First-principles data

Crystal; System; Theory; Remark; ²H quadrupolar coupling constant (C_Q) [MHz]; Electric-field-gradient (EFG) asymmetry η
low-density amorphous InGaZnO4 (5.53 g/cm³); "H atom (neighbours Ga at 1.56 Å (which has 3 O); nearest O at 2.28 and 2.43 Å) at interstitial H (charge -1; as H on metal; nearest metals Ga at 1.6 Å, In at 2.5 Å, In at 2.5 Å, Zn at 2.6 Å and Ga at 2.6 Å)"; LAK on r2SCAN geometries; "such values missed their lab check, which had only other elements; a learned potential made the glass; usually not the lowest form at this charge"; 0.078; 0.06